Simulation summary

Crystal & Functional & Remark & Result \\
\hline
glassy Ge35Sb24Te29S12 & r2SCAN+rVV10 & a learned potential made the glass & density 5.33 g/cm³ \\
glassy Sb55Ge10Te26Se9 & r2SCAN+rVV10 & a learned potential made the glass & density 5.85 g/cm³ \\
glassy Si0.69Al0.31O1.658N0.125 & r2SCAN+rVV10 & a learned potential made the glass & density 2.492 g/cm³; Young's modulus 101.203 GPa; mean coordination of the cations 4.056; mean bond length 1.679 Å; formation energy -2.845 eV/atom \\
glassy 87TiO2–9.3SiO2–3.6Nb2O5 (mol%) & r2SCAN+rVV10 & a learned potential made the glass & density 3.91 g/cm³ \\
glassy Si0.94Ti0.06O1.66N0.226 & a learned potential & - & density 2.348 g/cm³; number density 69.190 atoms/nm³; mean coordination of the cations 4.017 \\
glassy Si0.79Mg0.21O1.302N0.325 & a learned potential & - & density 2.551 g/cm³; number density 76.633 atoms/nm³; mean coordination of the cations 4.136 \\
glassy Ge50Se30Te20 & r2SCAN+rVV10 & a learned potential made the glass & density 5.04 g/cm³ \\
glassy Si0.35Hf0.34La0.31O1.144N0.467 & r2SCAN+rVV10 & a learned potential made the glass & density 6.41 g/cm³ \\
a-Co35Fe30P23Si12 & r²SCAN & a learned potential made the glass & density 6.999 g/cm³; mean coordination 11.335; mean bond length 2.492 Å; formation energy -0.204 eV/atom \\
glassy Sb60Te40 & r2SCAN+rVV10 & a learned potential made the glass & density 6.004 g/cm³; Young's modulus 24.014 GPa; mean coordination 2.793; mean bond length 2.904 Å; formation energy 0.050 eV/atom \\
amorphous Hf50Zr27Al13Nb10 oxide & r2SCAN+rVV10 & a learned potential made the glass & density 7.18 g/cm³ \\
glassy Si17Te83 & r2SCAN+rVV10 & a learned potential made the glass & density 5.06 g/cm³ \\